Calculated properties

Q: What does PBEsol give for Al5Mo (R-3c) (r2SCAN structure)?
A: The Fermi velocity averaged over the Fermi surface is 6.52 ×10⁵ m/s.

Task: estimate the r2SCAN ΔSCF on r2SCAN+rVV10 geometries result for a surface N atom (bonded to 3 H and Al; donating 2 H bonds to N, donating an H bond to O; 0.1 Å below the adsorbate-free surface's top heavy atom) beside reacted HCOOH (split into CHO2 (with no bond to the surface) and H (on N)) on AlN(0001) with its top Al layer fully capped by NH2 and NH3 in a 3:1 ratio (coverage 1.00 × 10¹⁴ cm⁻²) (remark: its lab check passed, but had no case like this; the slab has an unscreened polarization field; the slab's own field lowers the top's lines by roughly 0.55 eV against the substrate's; other products may be lower).
Answer: N 1s core ionization energy (relative to the vacuum level of the surface with no adsorbate, calibrated using one experimental peak) 403.07 eV, ΔE_B(N 1s) relative to the substrate line 2.37 eV and N 1s core-level shift excluding final-state screening, relative to the same line of the substrate 1.18 eV